compound  space group  case  method  remark  result
Y6P5As  C2/m, #12  -  r2SCAN  -  unit cell dimension a 6.990 Å; b 12.11 Å; length of lattice vector c 6.990 Å; density 4.545 g/cm³; ⟨dNN⟩ 2.837 Å; interaxial angle β in the conventional cell 109.5 degrees
Y3CuZnAg  I4/mmm, #139  -  r2SCAN  doubtful: the k-mesh, or the interpolation on it, may be too coarse  unit cell dimension a 5.019 Å; length of lattice vector c 21.38 Å
ordered Zr0.625Ti0.375N  P4/mmm, #123  Nb(Zr) center (site 3 of 3), x_Nb = 10%  r2SCAN  -  unit cell dimension a 3.161 Å; length of lattice vector c 17.80 Å; mean distance between the dopant and its 6 nearest neighbours 2.262 Å; relative change in mean atomic volume -0.831 %
CsCuCoS2  I-4m2, #119  -  PBEsol  -  unit cell dimension a 3.834 Å; length of lattice vector c 13.82 Å; density 5.225 g/cm³; ⟨dNN⟩ 2.535 Å; minimum atomic pair distance r_min 2.298 Å
Cu4Zn5  I4/mmm, #139  -  r2SCAN  -  unit cell dimension a 8.148 Å; length of lattice vector c 3.439 Å; density 8.452 g/cm³; ⟨dNN⟩ 2.556 Å; minimum atomic pair distance r_min 2.552 Å
Pb3SnTe4  Cmmm, #65  -  r2SCAN  -  unit cell dimension a 9.191 Å; b 12.99 Å; length of lattice vector c 4.590 Å
B2 RhAl  -  Mo(Al) center, 1/16 substitution  r2SCAN  -  unit cell dimension a 2.992 Å; mean distance between the dopant and its 8 nearest neighbours 2.632 Å; relative change in mean atomic volume 1.475 %
Sc4SnSbTe2  P2/m, #10  Br(Te) center (site 1 of 2), x_Br = 25%  r2SCAN  -  unit cell dimension a 7.190 Å; b 4.151 Å; length of lattice vector c 7.235 Å; mean distance between the dopant and its 6 nearest neighbours 3.032 Å; relative change in mean atomic volume -0.668 %
Zr3B4  Immm, #71  -  r2SCAN  -  unit cell dimension a 3.212 Å; b 3.553 Å; length of lattice vector c 14.89 Å
LaNi2O4  C2/c, #15  Mg(La) center, 1/4 substitution  r2SCAN  -  unit cell dimension a 8.033 Å; b 9.611 Å; length of lattice vector c 5.704 Å; mean distance between the dopant and its 8 nearest neighbours 2.333 Å; relative change in mean atomic volume -4.225 %
MnNiCu2  I-4m2, #119  -  r2SCAN  -  unit cell dimension a 3.634 Å; length of lattice vector c 7.142 Å; density 8.476 g/cm³; ⟨dNN⟩ 2.548 Å; minimum atomic pair distance r_min 2.548 Å
Mg5YAg6  P2/m  In substituting for Mg (site 1 of 3), 20% In  r2SCAN  -  unit cell dimension a 4.839 Å; b 6.657 Å; length of lattice vector c 7.615 Å; mean distance between the dopant and its 14 nearest neighbours 3.122 Å; relative change in mean atomic volume 0.724 %